At the r2SCAN+rVV10 level, C₁₀H₂₄Br₂GeP₂ in C2/c shows a DOS-weighted average of E − E_VBM over occupied H 1s states of -5.49 eV, a number of electrons in occupied 4p states per Br atom of 5.6 and a DOS-weighted average of E − E_VBM over occupied Br 4p states of -1.12 eV.